Simulation summary

Calculations on the (111) surface of Heusler Rh2MnSn (space group Fm-3m) (ending in half a plane of Mn over Rh) with r2SCAN yield a surface energy γ of 1.8 J/m2.
Calculations on Al2CaGe2O8 (10-10) (space group No. 147) (a half-occupied layer of CaO2 termination above AlGeO, from the bulk band edges) with r2SCAN yield an IP of 7.2 eV.